compound, space group, method, vibrational free energy (50 K) [meV/atom], vibrational free energy (100 K) [meV/atom], vibrational free energy (200 K) [meV/atom], vibrational free energy (298 K) [meV/atom], vibrational free energy (600 K) [meV/atom], vibrational free energy (1000 K) [meV/atom]
YInS3, P21/m, r2SCAN+rVV10, 35, 30, 11, -18, -149, -383
Rb₂WO₄ (rubidium tungstate), C2/m, r²SCAN, 53, 48, 28, -2, -129, -354
Ag2GaBSe4, I-4, r²SCAN, 33, 27, 4, -29, -173, -422
Ac1 As1 O2 Ti1, Cmcm, r²SCAN, 45, 42, 28, 4, -109, -317
A15 Mo₃Ge, -, r²SCAN, 36, 34, 20, -4, -122, -337
zinc chromium nitride (ZnCrN₂), Pna2₁, r²SCAN, 69, 68, 60, 44, -39, -204
RhSeF, P3m1, r2SCAN+rVV10, 40, 37, 23, -1, -117, -329
sillenite Bi₁₂TiO₂₀, -, r²SCAN, 49, 45, 28, 3, -114, -326
anatase TiO2, I41/amd, r²SCAN, 72, 71, 64, 50, -28, -185
Fe2V2O7, C2/m, r2SCAN+U, 68, 66, 55, 37, -54, -229
palladium indium oxide (Pd₂In₂O₇), Fd-3m, r²SCAN, 71, 70, 62, 48, -32, -193
Al2SbP, I-42d, r2SCAN+rVV10, 46, 44, 30, 7, -103, -306